Computed values

Mo₃S₂Te₆V (Pmm2, #25) ((010) in-plane biaxial strain of +3%, no out-of-plane cell relaxation) was studied in rev-vdW-DF2, where its DOS within ~0.4 eV of EF equals 0.388 states/eV per atom and its ⟨σ∥⟩ (tension positive) equals 4.324 GPa.

Within PBEsol, ordered Ga₀.₇₅Al₀.₂₅N (Pm, #6) (ordered Pm structure with 38% unlike-atom pairs) is found to have a ΔEf of -0.85 eV/atom.

Within rev-vdW-DF2, a two-dimensional crystal of CaH₄O₄Zn (under an in-plane biaxial strain of +1%) is found to have an EA of 1.07 eV.

MoN₂Nb (P3̄m1, #164) (under 5 GPa) was studied in LDA, where its DOS within ~0.2 eV of EF equals 0.396 states/eV per atom and its average vF equals 6.070 10⁵ m/s.

Within PBE, Cl₂P₂PtZr (P2/m, #10) (remark: doubtful) is found to have a DOS within ~0.2 eV of EF of 0.295 states/eV per atom.

zirconium nitride chloride (R3̄m, #166) ((0001) in-plane biaxial strain of -4.5%) was studied in PET-OMat-S+D3(BJ) (machine-learned potential), where its E_strained − E_unstrained equals 60.10 meV/atom and its ⟨σ∥⟩ (tension positive) equals -13.39 GPa.

ordered CdS₀.₅Te₀.₅ (R3m, #160) was studied in PBE (remark: doubtful), where its polycrystalline shear modulus in the Voigt-Reuss-Hill approximation equals 13.80 GPa, its Young's modulus (Voigt–Reuss–Hill average) equals 37.22 GPa, its C11 equals 62.57 GPa, its C12 equals 31.11 GPa, its C13 equals 27.45 GPa and its C33 equals 70.29 GPa.

Within PBEsol, Cl₄N₄Ta₄W (P3m1, #156) is found to have a calculated band gap Eg of 0.00 eV.